Au(100) deposited on SnO2(110) was studied in r²SCAN+rVV10 (remark: this method failed a lab check: work of separation), where its work of separation equals 1.19 J/m^2.
Within r²SCAN+rVV10 with HSE06 band edges, a film of SbI3(01-12) on InP(111)B is found to have a valence band offset ΔEv (positive if lower in InP) of -0.185 eV and a conduction band offset ΔEc (positive if lower in InP) of 0.622 eV.